{"compound": "(112)-oriented tetragonal Cl7 Mn2 Rb3 surface", "space_group": "I4/mmm", "method": "r2SCAN+U+rVV10", "E_surf [J/m^2]": 0.38}
{"compound": "(110)-oriented orthorhombic O4 Sn1 Zr1 surface", "space_group": "Cmmm", "method": "DFT (r2SCAN)", "E_surf [J/m^2]": 1.37}
{"compound": "YPt3Si", "space_group": "P4mm", "system": "(101) surface", "method": "DFT (r2SCAN)", "E_surf [J/m^2]": 1.65}
{"compound": "(001)-oriented orthorhombic Cu8 Ge1 S6 surface", "space_group": "Pna21", "method": "DFT (r2SCAN)", "E_surf [J/m^2]": 0.29}